Computed values

A technetium interstitial (Tc_i) in diamond cubic silicon (Fd-3m) (μ_tot(q = 0) = 1 μB, μ_tot(q = -1) = 2 μB) was studied in DD-r2SCAN, where its total mass-weighted distortion ΔQ (0/-1) equals 0.41 amu^½ Å and its largest shift in atomic position between the relaxed 0 and -1 charge states equals 0.02 Å. Within HISS, silicon-site vanadium in α-quartz silicon dioxide (P3221) (μ_tot(q = +1) = 0 μB, μ_tot(q = 0) = 1 μB) (remark: such values missed their lab check) is found to have a vertical emission energy for radiative electron capture at charge state +1 of 4.55 eV, a vertical defect-to-conduction-band transition energy, initial charge 0 of 7.23 eV, a vertical transition energy for radiative hole capture, initial charge state 0 of 1.75 eV and an E_abs for hole photoemission to the valence band from q = +1 (vertical) of 4.43 eV.